At the r2SCAN+rVV10 level, a free-standing (001) film of 6 cation layers cut from polar orthorhombic (Pca21) Hf0.5Zr0.5O2 (polar axis c, Hf and Zr in alternate planes, with 1 × (NH2⁻ added on the positive face and H⁺ added on the negative face) per 26 Å² cell) (remark: not checked against measurements) shows a polar displacement in the film's middle as a share of the bulk's (along the bulk's direction) of 110 %, a polar displacement of the cations relative to the anions in the film's middle (in-plane magnitude) of 0.013 Å and a polar displacement of the cations relative to the anions in the film's middle (toward the positive face) of 0.318 Å.